Calculated properties

Co-Au-In compound CoAuIn3 (P3m1, #156) / PBEsol / DOS within ~0.2 eV of E_F 0.330 states/eV per atom / G_VRH 41.84 GPa / modulus of elasticity (Hill average) 110.8 GPa / elastic stiffness constant C11 150.7 GPa / elastic stiffness constant C12 83.82 GPa / elastic stiffness constant C13 71.02 GPa
TmHg (Pm-3m) / PBEsol+D3(BJ)+U / DOS within ~0.2 eV of E_F 3.944 states/eV per atom / mean carrier speed at the Fermi energy 1.013 10⁵ m/s / near-E_F spin polarization -87.01 % / highest spin moment of any atom 1.360 Bohr magnetons
Y-Pd-Ga compound YPd2Ga (Pnma, #62), (100)-oriented surface, 10.9 Å thin film / optPBE-vdW / DOS within ~0.2 eV of E_F 0.625 states/eV per atom
Fe-Co-Ni compound FeCo3Ni2 (C2/m, #12), (110)-oriented surface, 9.6 Å thin film / PBEsol / DOS within ~0.2 eV of E_F 1.055 states/eV per atom / near-E_F spin polarization -71.34 % / highest spin moment of any atom 2.802 Bohr magnetons
Hf-Zr-In compound Hf2ZrIn3, (010)-oriented slab, ~13 Å thick ({110} of the parent tetragonal lattice), outermost In replaced by Sn / HSEsol+SOC (remark: doubtful) / DOS within ~0.2 eV of E_F 0.500 states/eV per atom
Au-Cu-Sn compound Au2CuSn4 (C2/m, #12), (001)-oriented surface, 5.9 Å thin film / PBEsol / DOS within ~0.2 eV of E_F 0.390 states/eV per atom
Y-Pt-Ga-Sn compound Y3PtGa3Sn2 (P-62m, #189), (10-10)-oriented surface, 18.8 Å thin film / r2SCAN+SOC / DOS within ~0.2 eV of E_F 0.358 states/eV per atom
ScSbTe (Pnma), (010) surface, 4.0 Å film / optB88-vdW / DOS within ~0.2 eV of E_F 1.018 states/eV per atom
hafnium gallium nitride (Hf2GaN) (R3m, #160), (11-20)-oriented surface, 9.5 Å thin film / vdW-DF3-opt1 / DOS within ~0.2 eV of E_F 0.552 states/eV per atom
sodium oxide (NaO3) (Imm2, #44), (110)-oriented surface, 13.4 Å thin film / TM (remark: doubtful: the cells may differ in a second way, such as a distortion that only some of them made, so their differences needn't come from the stated change) / DOS within ~0.2 eV of E_F 0.287 states/eV per atom
magnesium zirconium antimonide (MgZrSb) (P4/nmm, #129) / PBEsol / DOS within ~0.2 eV of E_F 0.283 states/eV per atom / G_VRH 40.17 GPa / modulus of elasticity (Hill average) 102.3 GPa / elastic stiffness constant C11 113.4 GPa / elastic stiffness constant C12 60.14 GPa / elastic stiffness constant C13 42.84 GPa
Ca-Mg-Cu compound CaMg2Cu2 (I4/mmm, #139), (100)-oriented surface, 4.2 Å thin film / PBEsol (remark: doubtful) / DOS within ~0.2 eV of E_F 0.392 states/eV per atom